crystal  space group  case  method  remark  result
BiGd₃O₇  P1̄, No. 2  point defect V_O⁰, site 2i at 0.29 0.07 0.51, O-rich  DFT-r2SCAN  -  unrelaxed defect formation energy 3.53 eV; total moment difference (final − initial) 0.0 Bohr magnetons
CsLiHgTe2  I-4m2  Li on Hg's site, in the growth that favours it most  r2SCAN+rVV10 with HSE06 band edges  further charges may be stable  formation energy (E_F = E_g/2) -0.06 eV
ZnInF3  Cmcm  (021) surface, ending in F over InF, from the bulk band edges  DFT-HSE06  -  E_vac − E_CBM 4.29 eV
V₂SrO₆  C2/m, No. 12  point defect Srᵢ  r2SCAN with HSE06 band edges  further charges may be stable; The perfect crystal gains by a distortion that a defect or a carrier set off in another calculation, so it is probably unstable at 0 K, and these numbers are for the undistorted form  ZPL (h⁺ capture at q = +1) 3.05 eV; lattice reorganization energy λ (h⁺ capture, initial q = +1) 0.84 eV; ⟨ħω⟩ (h⁺ capture, initial q = +1) 82 meV; S (Huang–Rhys, lower bound) for h⁺ capture at q = +1 10.3; classical barrier for nonradiative hole capture in charge state +1 1.45 eV; peak photon energy emitted if hole capture by the +1 charge state is radiative 2.21 eV
PtLa₂CaO₆(001)  P2₁/c, No. 14  terminated by half a layer of La, with O beneath, from the bulk band edges  DFT-HSE06  -  E_vac − E_CBM 0.08 eV
rosiaite-type CaSb₂O₆  -  point defect V_O, in the growth that favours it most  r2SCAN with HSE06 band edges  -  energy of formation for net charge +2 with the electron chemical potential at the VBM -2.96 eV; energy of formation for net charge +1 with the electron chemical potential at the VBM -0.63 eV; energy of formation for net charge 0 with the electron chemical potential at the VBM 1.88 eV; energy of formation for net charge -1 with the electron chemical potential at the VBM 6.36 eV; energy of formation for net charge -2 with the electron chemical potential at the VBM 11.30 eV
charge-disproportionated FeCaO₃  -  -  r2SCAN+U  -  theoretical band gap of the insulating spin channel 1.64 eV
In₃ZnPd₂La₃(101̄0)  P6̄2m, No. 189  terminated by half a layer of LaZnIn, with In beneath  DFT-r2SCAN  -  surface energy per unit area 1.15 J/m²
PNF2  Cmc21  O on N's site, in the growth that favours it most  r2SCAN+rVV10 with HSE06 band edges  further charges may be stable  energy of formation for net charge +1 with the electron chemical potential at the VBM -1.99 eV; energy of formation for net charge 0 with the electron chemical potential at the VBM 1.94 eV; energy of formation for net charge -1 with the electron chemical potential at the VBM 5.72 eV
wurtzite AlN  -  O_N-Si_Al pair  PBE0  -  (2+/0) thermodynamic transition level above the valence band edge 4.20 eV; (0/-) thermodynamic transition level above the valence band edge 5.96 eV
MoW₂Se₆  P6̄m2, No. 187  point defect Re_Mo, in the growth that favours it most  r2SCAN+rVV10 with HSE06 band edges  -  energy of formation for net charge +1 with the electron chemical potential at the VBM -0.05 eV; energy of formation for net charge 0 with the electron chemical potential at the VBM 0.93 eV
PaOIBr  R3m, No. 160  -  r2SCAN+rVV10  -  formation energy per atom -2.38 eV/atom
cubic GaP  -  Zn_Ga-V_Ga pair  DFT-HSE06  Zn_Ga–v_Ga(0) can rearrange into a lower defect; the host may rearrange around Zn_Ga–v_Ga(0); Zn_Ga–v_Ga can rearrange into a lower defect; shallow levels aren't counted  most positive stable charge state 0 e
AlB2-type MnB₂  -  dilute Si impurity  DFT-r2SCAN  it replaces B; with a chemical potential of -0.08 eV for the replaced atom  impurity solution energy relative to its pure element 3.01 eV
AlCo₂Si₂  P3̄m1, No. 164  dilute Ga impurity  DFT-r2SCAN  it replaces Al; with a chemical potential of -0.3 eV for the replaced atom  impurity solution energy relative to its pure element 0.30 eV
PtNiSb₄(110)  P2/m, No. 10  terminated by 2 Sb, with NiPt beneath  DFT-r2SCAN  -  direction-averaged surface stress (tensile positive) 0.1 N/m